We ran optB88-vdW//rev-vdW-DF2 on the overall reaction W(C<sub>6</sub>H<sub>6</sub>)<sub>2</sub>(g) + 6 O<sub>2</sub>(g) → W(s) + 12 CO(g) + 6 H<sub>2</sub>(g) (remark: this method missed its lab check, putting depositions too far uphill) and found that its electronic reaction energy is -12.20 eV, its reaction free energy with each gas at 1 bar (200 °C) is -21.71 eV, its reaction free energy with each gas at 1 bar (300 °C) is -23.36 eV and its reaction free energy with each gas at 1 bar (400 °C) is -25.02 eV.
We ran optB88-vdW//rev-vdW-DF2 on the Ti(CH<sub>3</sub>)Cl<sub>3</sub> + SiH<sub>2</sub>Cl<sub>2</sub> reaction Ti(CH<sub>3</sub>)Cl<sub>3</sub>(g) + 4 SiH<sub>2</sub>Cl<sub>2</sub>(g) → TiSi<sub>2</sub>(s) + 2 SiCl<sub>2</sub>(g) + CH<sub>4</sub>(g) + 7 HCl(g) (remark: this method missed its lab check, putting depositions too far uphill) and found that its electronic reaction energy is 7.56 eV, its reaction free energy with each gas at 1 bar (200 °C) is 4.47 eV, its reaction free energy with each gas at 1 bar (300 °C) is 3.86 eV and its reaction free energy with each gas at 1 bar (400 °C) is 3.25 eV.